Crystal & System & Theory & Si-O Wiberg bond order (bond to the leaving group) & Intrinsic atomic orbital partial charge on the central silicon atom [e] & IAO charge on the leaving O [e] \\
\hline
fourth transition state in the aqueous cleavage of the Si-O bond of Si(OSiH3)F2-OSiH3 (a cluster model of SiO2) by NH2OH (by its O) & 3 further explicit waters, etchant at 1 mol/L, associative path; at this point: Si-O breaks & ωB97M-V/SMD//B3LYP-D4 & 0.12 & 1.93 & -0.89 \\
intermediate in the aqueous cleavage of the Si-O bond of Si(CH3)3-OSi(CH3)3 by OH⁻ & 3 further explicit waters, etchant at 1 mol/L, associative path; at this point: adduct & ωB97M-V/SMD//B3LYP-D4 & 0.48 & 1.51 & -1.00 \\